## LiZn4N3 (R-3m)
r²SCAN results
magnetic moment: 0.00 μB/atom

## Ge₂OCl₂ (C2/m)
r2SCAN+rVV10 results
magnetic moment: 0.00 μB/atom

## Na₃TaO₄ (Pmn2₁)
r²SCAN results
magnetic moment: 0.00 μB/atom

## Mg₅TaO₃N₃ (Cm)
r2SCAN+rVV10 results
magnetic moment: 0.00 μB/atom

## RbAuC4 (P6/mmm)
PBE results
magnetic moment: 0.00 μB/atom

## SrLaSe2 (P4/nmm)
r²SCAN results
magnetic moment: 0.00 μB/atom

## LiZr₅Sb₃ (P6₃/mcm)
r²SCAN results
magnetic moment: 0.00 μB/atom

## RbSeO₂F (Cmc2₁)
r²SCAN results
magnetic moment: 0.00 μB/atom

## Ti2RuC (P4/mmm)
r²SCAN results
magnetic moment: 0.00 μB/atom

## Li₃CaNbO₅ (P1)
HSE06 results
magnetic moment: 0.00 μB/atom

## Na₂(NO₃)(OH) (Cm)
r2SCAN+rVV10 results
magnetic moment: 0.00 μB/atom

## WO(P₂O₇) (C2/m)
r2SCAN+rVV10 results
magnetic moment: 0.00 μB/atom

## Li2MnBr4 (I-4)
r2SCAN+U results
remark: the magnetic order is undecided
magnetic moment: 0.71 μB/atom

## Ru₂AlGe (Fm-3m)
r²SCAN results
magnetic moment: 0.00 μB/atom

## ordered K₀.₅Na₀.₅Cl (Pmmn)
r2SCAN+rVV10 results
magnetic moment: 0.00 μB/atom

## Pd₂SCl₂ (I4₁/amd)
r2SCAN+rVV10 results
magnetic moment: 0.00 μB/atom

## Zr2RuPd (Fm-3m)
r²SCAN results
magnetic moment: 0.00 μB/atom

## Na2HfSe3 (R-3)
r2SCAN+rVV10 results
magnetic moment: 0.00 μB/atom

## NaOH (Pbcm)
r²SCAN results
magnetic moment: 0.00 μB/atom

## NaTlCO₃ (C2/m)
r2SCAN+rVV10 results
magnetic moment: 0.00 μB/atom

## BaCa₆O₇ (Immm)
HSE06 results
magnetic moment: 0.00 μB/atom

## Li₂PtIn (F-43m)
r²SCAN results
magnetic moment: 0.00 μB/atom

## Hf3Nb4Pt (P4/mmm)
r²SCAN results
magnetic moment: 0.00 μB/atom

## Al₃NbV₂O₁₂ (C2/m)
r²SCAN results
magnetic moment: 0.00 μB/atom